formula & system & method & remark & QCC C_Q for In-115 [MHz] \\
\hline
low-density a-InGaZnO4 (ρ = 5.24 g/cm³) & In atom (bonded to 5 O at 2.08 to 2.22 Å), defect-free, quenched sample 8 & HSE06 on r2SCAN geometries & such values missed their lab check, which had only other elements; a learned potential made the glass & 165 \\